Calculated properties

compound	symmetry	system	theory	remark	result
Mg2Rh6C	Fm-3m	-	PET-OMat-S (machine-learned potential)	-	frequency of the lowest Γ-point optical mode (negative values denote imaginary frequencies) 104.4 cm⁻¹
rhombohedral NbScMg2O6	No. 146	Sn_{Nb} center, sublattice concentration 1/4	r2SCAN	-	total spin moment per cell 1 μB; largest local magnetic moment (spin contribution) 0.115 μB
La3In2Ga2	C2/m	-	HSE06	doubtful: it includes the strain energy of another functional's geometry	E_f -0.7 eV/atom
Zr3CN2	P-6m2	neutral C vacancy, 36-atom cell, from the pure elements	BEEF-vdW	doubtful: it includes the strain energy of another functional's geometry	formation enthalpy 0.9 eV
cubic K2FrAs	No. 225	-	mBEEF	doubtful	harmonic average of the effective mass of holes over crystal directions 0.496 m0
orthorhombic Zr2Hf2CN	No. 65	O_{N} center, sublattice concentration 1/4	r2SCAN+D3(BJ)	-	substitution energy -1.7 eV
ScSe5	Cmcm	S substituting for Se (3-fold site), 1 in 30	r2SCAN	doubtful: the cells may differ in a second way, such as a distortion that only some of them made, so their differences needn't come from the stated change	near-Fermi-level density of states (DOS, window half-width ≈ 0.4 eV) 0.438 states/eV per atom
Ti5NiSb3	P63/mcm	Hf substituting for Ti (8-fold site), 1 in 20	r2SCAN	-	near-Fermi-level density of states (DOS, window half-width ≈ 0.4 eV) 0.720 states/eV per atom
Ba2MgCu2	P4/mbm	neutral Cu vacancy, 40-atom cell	N12	doubtful: the cells may differ in a second way, such as a distortion that only some of them made, so their differences needn't come from the stated change	near-Fermi-level density of states (DOS, window half-width ≈ 0.4 eV) 0.735 states/eV per atom
tetragonal ordered AlP0.25As0.75	No. 115	-	HSE06	-	calculated widest DOS gap near the Fermi level EF 2.002 eV; calculated highest occupied to lowest unoccupied eigenvalue gap 2.002 eV
trigonal SnTiSe4	No. 164	-	HSE06+D3(BJ)	-	calculated widest DOS gap near the Fermi level EF 0.382 eV; calculated highest occupied to lowest unoccupied eigenvalue gap 0.382 eV
orthorhombic Sn2Ni8Sb	No. 71	-	N12	-	near-Fermi-level density of states (DOS, window half-width ≈ 0.4 eV) 0.746 states/eV per atom
tetragonal GaZnAg	No. 107	Al_{Zn} center, sublattice concentration 1/9	PBEsol	-	near-Fermi-level density of states (DOS, window half-width ≈ 0.4 eV) 0.235 states/eV per atom
rhombohedral ordered In0.75Ga0.25As0.25Sb0.75	No. 160	(11-20) slab, 11.2 Å slab	HSE06	-	calculated min. direct gap 1.018 eV
tetragonal ordered Mg0.8Zn0.2Se	No. 119	-	r2SCAN	-	me* 0.20 m0
orthorhombic Pb3TeO4I2	No. 38	(010) slab, 5.7 Å slab	PBEsol	-	EA 4.4 eV
orthorhombic Au3InAg12	No. 42	-	HSE06	-	calculated energy band gap 0.0 eV
trigonal Ni7Co2	No. 162	-	PBEsol	-	near-Fermi-level density of states (DOS, window half-width ≈ 0.2 eV) 1.233 states/eV per atom; near-EF spin polarization -75.26 %; arithmetic mean of the Voigt and Reuss shear moduli 117.8 GPa; Hill-averaged Young's modulus 302.4 GPa; elastic modulus C11 418.5 GPa; elastic modulus C12 154.6 GPa
CdAs2	I4122	Re substituting for Cd, 1 in 8	PBEsol	-	substitution energy 3.4 eV
tetragonal Ga2Cu2Y	No. 129	Ga_{Cu}[0] center (4-fold site), 30-site supercell, all Δμ = 0 relative to the elemental phases	r2SCAN+SOC	doubtful: it includes the strain energy of another functional's geometry	formation enthalpy -0.5 eV
Ni8Ga2Sb	-	(001) film, about 11 Å thick (on the ordered crystal's own axes), with Pt for the outermost Ni	PBEsol+DMFT	-	maximum long-time d-shell magnetic moment in the paramagnetic phase 0.208 μB; highest instantaneous on-site magnetic moment of the d electrons 0.999 μB; QP mass enhancement 1.537
monoclinic TlNa2As	No. 11	-	r2SCAN	-	volume per atom 26 Å3/atom
SrIrCoSi2	I-4m2	(100) surface, 4.0 Å film	optB88-vdW	-	near-Fermi-level density of states (DOS, window half-width ≈ 0.2 eV) 0.929 states/eV per atom
rhombohedral CrVTaC2	No. 160	(11-20) slab, 5.9 Å slab	HSE06	-	magnetic moment 0.4 μ_B/atom
tetragonal Ag2ScY3	No. 123	(110) slab, 10.0 Å slab	LDA	-	near-Fermi-level density of states (DOS, window half-width ≈ 0.2 eV) 1.189 states/eV per atom
rhombohedral lanthanum aluminate	-	Ru_{Al} center, 25% Ru-doped	M05	-	calculated highest occupied to lowest unoccupied eigenvalue gap 2.577 eV; total spin moment per cell 1 μB; largest local magnetic moment (spin contribution) 0.822 μB
trigonal In2Te	No. 164	(0001) slab, 5.5 Å slab	WC	-	calculated min. direct gap 1.247 eV
InGeTe3	P-31m	Bi substituting for Te, 16.7% Bi	r2SCAN+D3(BJ)	-	c 7.268 Å; mean distance between the dopant and the closest atom 2.727 Å; ΔV/V (per-atom volumes) -0.669 %
rhombohedral discandium carbide (Sc2C)	No. 166	Sc_{i}[0] center, 36-atom supercell	BEEF-vdW	-	near-Fermi-level density of states (DOS, window half-width ≈ 0.4 eV) 0.732 states/eV per atom
monoclinic Al4YLaCa2Si4	No. 12	-	PBEsol	-	volume per atom 21 Å3/atom
Mg2Cd3S3Te2	R3m	(11-20) surface, 4.3 Å film	sX-LDA	-	calculated energy band gap 3.0 eV
ZrTi3O8	P-4m2	neutral Ti vacancy (site 1 of 2), 48-atom cell	r2SCAN	-	total spin moment per cell 4 μB; largest local magnetic moment (spin contribution) 0.818 μB